third intermediate in the aqueous cleavage of the Si-O bond of Si(OH)3-OGa(OH)2(H2O) (a cluster model of a silicate of Ga) by HF with H3O⁺, 3 further explicit waters, etchant at 1 mol/L, its parts already together, associative path; at this point: adduct; B3LYP-D4/C-PCM; angle between the newly formed bond and the leaving-group bond 90 °
first transition state in the aqueous cleavage of the Ga-N bond of Ga(OH)F(H2O)-NHGa(OH)2(H2O) (a cluster model of GaN) by H2O2 (keeping its O-O bond), 3 further explicit waters, etchant at 1 mol/L, a path on which the metal first binds the new group; at this point: Ga-O forms and H transfer; B3LYP-D4/C-PCM; gallium–nitrogen separation along the bond to the leaving group 1.975 Å; abs(ν_imag) 78 cm⁻¹; Ga-O distance (forming bond) 2.188 Å; angle between the forming bond and the leaving-group bond 89 °